| Compound | Symmetry | Method | Result |
|---|---|---|---|
| Cs2TeN2 | R-3m | PET-MAD-S 1.6+D3(BJ) (machine-learned potential) | incompressibility 13 GPa |
| KNa4CuO2Se | P4/mmm | HSE06 | calculated band gap E$_{g}$ 2.81 eV |